## orthorhombic YNiAlGa in Cmc21
MACE-MPA-0 (machine-learned potential) results
volume per atom: 17.6 A^3/atom

## monoclinic CrTiHfN3 in Cm, Mn incorporated on the Ti sublattice (site 1 of 2), substitution level 1/6
PBEsol results
lattice parameter a: 10.04 angstrom
lattice parameter b: 3.052 angstrom
c-axis length: 8.507 angstrom
average of the 6 shortest interatomic distances from the doping site: 2.121 angstrom
change in average atomic volume: -0.104 %

## rhombohedral NaIn2BiI6 in R3
MACE-MPA-0 (machine-learned potential) results
second-order elastic constant C44: 3.68 GPa
Poisson's ratio νH in the Hill approximation: 0.379

## tetragonal Zr2FeIn in P4/mmm
rMS-RPBEl results
remark: doubtful
mean Fermi speed: 3.534 10⁵ m/s

## trigonal TaWMo2C4 in P3m1, (11-20)-oriented surface, 5.8 Å thin film
HSE06 results
density of electronic states g(E) within roughly 0.2 eV on either side of the Fermi level: 0.405 states/eV per atom

## hexagonal Ta2IrGa3 in P63/mmc
r2SCAN results
density of electronic states g(E) within roughly 0.4 eV on either side of the Fermi level: 0.469 states/eV per atom

## monoclinic AuNi3In in C2/m
LDA results
density of electronic states g(E) within roughly 0.4 eV on either side of the Fermi level: 1.042 states/eV per atom

## NaPt3O4 in Pm-3n, Mn substituting for Pt, 1 in 12
r²SCAN+rVV10 results
density of electronic states g(E) within roughly 0.4 eV on either side of the Fermi level: 0.156 states/eV per atom
spin polarisation of the electronic states near the Fermi level: 25.30 %
total magnetic moment per cell: 3.568 μ_B
largest local magnetic moment (spin contribution): 3.252 μ_B

## cubic SrPd4Ag in F-43m, Ba incorporated on the Sr sublattice, substitution level 1/4
PBEsol results
density of electronic states g(E) within roughly 0.4 eV on either side of the Fermi level: 0.622 states/eV per atom

## TiTa2WN4 in P3m1, Pb substituting for Ta (site 1 of 2), 1 in 8
PBEsol results
substitution energy: 6.85 eV

## tetragonal ordered Cd0.8Hg0.2Te in I-4m2, (100)-oriented surface, 6.9 Å thin film
r2SCAN results
surface energy σ: 0.27 J/m^2

## rhombohedral Mn3Ge2 in R-3m, (10-11)-oriented surface, 8.4 Å thin film
PBEsol results
remark: doubtful: the cells may be in different spin or electronic states, so their differences needn't come from the stated change
density of electronic states g(E) within roughly 0.2 eV on either side of the Fermi level: 0.926 states/eV per atom
spin polarisation of the electronic states near the Fermi level: 10.94 %
largest local magnetic moment (spin contribution): 2.279 μ_B